* K-terminated KMgF3(001)–Au(001) interface: r²SCAN+rVV10 with HSE06 band edges electron Schottky barrier 5.69 eV
* PdH in contact with c-BN(001): r²SCAN with HSE06 band edges (remark: this method failed its lab check) electron Schottky barrier 2.94 eV, hole Schottky barrier 2.84 eV